Within r2SCAN meta-GGA, lanthanum nickel germanide (LaNiGe$_{3}$) [Cmmm] is found to have a volume per atom of 19.4 A^3/atom. Within r²SCAN+rVV10, Ge$_{2}$TeS$_{2}$ [Cc] is found to have a shear modulus G of 5 GPa and a Young's modulus of 11 GPa. Cd4TeSe3 [Pmm2] (gap: HSE06, wavelength: 589, thickness: 500) was studied in an independent-particle absorption spectrum (r²SCAN, shifted to HSE06's gap), where its calculated offset of the absorption edge above E$_{g}$ equals 0.16 eV, its index of refraction n for 589 nm light equals 2.74 and its birefringence at 589 nm equals 0.034. A (10$\bar{1}$4) slab of barium strontium oxide (BaSrO$_{2}$) [R$\bar{3}$m] was studied in r2SCAN meta-GGA, where its surface energy σ equals 0.47 J m-2. Within r2SCAN meta-GGA, a (100) slab of strontium erbium sulfide (SrEr$_{2}$S$_{4}$) [Pnma] (remark: 4f levels left out) is found to have an E$_{vac}$ − E$_{VBM}$ of 5.10 eV. NbBO$_{4}$ [I4$_{1}$/amd] was studied in r²SCAN, under hydrostatic pressure, where its hydrostatic bulk modulus equals 273.3 GPa. Within r2SCAN meta-GGA, a (111) slab of lithium silver oxide (LiAgO$_{2}$) [P2$_{1}$/c] is found to have a surface energy σ of 1.00 J m-2. Within r2SCAN meta-GGA, a (111) slab of thorium carbide (Th$_{2}$C) [Fd$\bar{3}$m] is found to have a vacuum work function of 3.51 eV. zinc-blende CdSe [F$\bar{4}$3m] was studied in r²SCAN+rVV10, where its ρ$_{calc}$ equals 5.60 g/cm³ and its E$_{coh}$ equals 2.74 eV per atom. In experiments on it, the density is 5.655 g/cm³ (zincblende, 300 K). In experiments on CdSe (P63mc), the cohesive energy is 484 kJ/mol (heats of formation). Ir3Sn7 [Im-3m] (element: Sn) was studied in r2SCAN meta-GGA, where its range of ¹¹⁹Sn Mössbauer isomer shifts across sites equals 0.10 mm/s and its ΔE$_{Q}$(¹¹⁹Sn) equals 0.83 mm/s. Within r2SCAN meta-GGA, half-Heusler TiRhSb [F-43m] is found to have a shear modulus G of 62 GPa and a Young's modulus of 164 GPa. K$_{2}$TeS$_{4}$ [C2/m] was studied in r²SCAN+rVV10, where its bulk elastic modulus equals 24 GPa. Within r²SCAN+rVV10, Li2CN2 [I4/mmm] is found to have a ρ$_{calc}$ of 1.56 g/cm³, an energy above the convex hull of competing phases of -354 meV per atom and an E$_{coh}$ of 4.89 eV per atom. In the lab, it shows a density of 1.51 g/cm³ (tetragonal). scandium molybdenum oxide (ScMoO$_{2}$) [C2/c] was studied in r²SCAN+U, where its bulk elastic modulus equals 141 GPa. Within r2SCAN meta-GGA, Ti$_{4}$CN$_{3}$ [R$\bar{3}$m] is found to have a shear modulus G of 205 GPa and a Young's modulus of 498 GPa. Within GW (G0W0@HSE06), gallium antimonide (GaSb) is found to have a calculated E$_{gap}$ of 0.95 eV. Experimentally, GaSb (F-43m) has a band gap of 0.67 eV (zincblende, 300 K).